Simulation summary

monoclinic In2Al2N3P (010) [#8], 8.8 Å film by RPBE+D3 -> electron affinity (EA) 4.18 eV
zinc-blende Si0.5Ge0.5 (110), 7.9 Å film, hydrogen-capped by HSE06 hybrid DFT -> calculated electronic band gap 1.92 eV [observed: Si0.5Ge0.5 (alloy, amorphous): optical gap 1.45 eV (film, hydrogenated a-Si,Ge:H, about 50 at.% Ge, glow discharge, Tauc plot)]